TaNbO5 (Pm), (010) in-plane biaxial strain of +1% by HSE06@PBE => theoretical band-gap energy 3.79 eV
WMoGeSi3 (P4mm) by LAK => electronic DOS in a window of about ±0.4 eV centered on the Fermi energy 0.102 states/eV per atom
HfZr (R-3m) by GGA-PBEsol => ρ_calc 10.26 g/cm3, mean nearest-neighbour distance 3.136 Å, a-axis lattice constant 3.136 Å, c-axis lattice parameter 15.38 Å, shortest interatomic distance involving Zr 3.136 Å
RuAl2 (I4/mmm) by r²SCAN (remark: doubtful: it includes the strain energy of another functional's geometry) => enthalpy of formation -0.76 eV per atom
CoNiGe2 (Pmc2_1) by MACE-MPA-0 (machine-learned potential) => V/N 13.5 Å³ per atom
BiScSeTe2, two-dimensional (2D) nanosheet, uniaxially strained by +1.2% along a shortest lattice vector by GGA-PBEsol => resulting in-plane strain in the transverse direction -0.244 %
ZrSi3C2Ge2 (Pm) by GGA-PBE => enthalpy of formation -0.02 eV per atom
GeTiO4 (Cmmm) by LDA => V/N 9.8 Å³ per atom